{"formula": "C₅H₄N₂O₃S₂", "sg": "P1̄", "xc": "r2SCAN+rVV10", "electron occupation of the 2p subshell per carbon atom": 2.2, "DOS-weighted average of E − E_VBM over occupied C 2p states [eV]": -6.14, "electron occupation of the 1s subshell per hydrogen atom": 0.5, "DOS-weighted average of E − E_VBM over occupied H 1s states [eV]": -8.13, "electron occupation of the 2p subshell per oxygen atom": 4.6, "DOS-weighted average of E − E_VBM over occupied O 2p states [eV]": -3.56}
{"formula": "YCu₂Sb₂O₄S₂", "sg": "I4/mmm", "xc": "r2SCAN+rVV10", "C_abs/V of a small sphere in water (400–700 nm) [μm²/μm³]": 7.2, "C_abs/V of a small sphere in water (700–1350 nm) [μm²/μm³]": 3.0}
{"formula": "Rb₈I₃BrCl₄", "sg": "R3̄m", "xc": "r2SCAN shifted to the HSE06 gap+SOC", "direct optical absorption onset E_onset at 1 μm⁻¹ [eV]": 4.90, "calculated absorption edge offset above E_g [eV]": 0.20, "direct optical absorption onset E_onset at 10 μm⁻¹ [eV]": 6.02, "direct absorption coefficient at 589 nm [per μm]": 0.00, "η_max of an ideal 0.5 μm thick solar cell (direct transitions only) [%]": 0.0}
{"formula": "Na₃PbF₆", "sg": "R3", "xc": "r²SCAN", "E above hull [meV atom⁻¹]": 64, "cohesive energy [eV atom⁻¹]": 3.79, "ρ_calc [g/cm³]": 4.43, "formation energy with SOC [eV atom⁻¹]": -2.627}
{"formula": "Zr₄InSbN₂", "sg": "P6̄m2", "xc": "r²SCAN", "abs(C_Q) for Sb [MHz]": 150, "maximum antimony nuclear quadrupole resonance (NQR) frequency [MHz]": 44.9, "EFG V_zz (N) [×10²¹ V/m²]": -0.29, "(V_xx − V_yy)/V_zz at the N site": 0.00, "abs(C_Q) for N [MHz]": 0.143, "maximum nitrogen nuclear quadrupole resonance (NQR) frequency [MHz]": 0.107}
{"formula": "Sr₃Cu₂Sc₂O₅Se₂", "sg": "I4/mmm", "xc": "r²SCAN", "ρ_calc [g/cm³]": 5.31}
{"formula": "Ca₂Ag₄Al₅", "sg": "Fmmm", "xc": "r²SCAN", "volume per atom [Å3/atom]": 20}
{"formula": "HfZrFe₂", "sg": "Fm3̄m", "xc": "r²SCAN", "real relative permittivity (n² − k²) at 633 nm": 4.1, "Im(ε) at 633 nm": 23}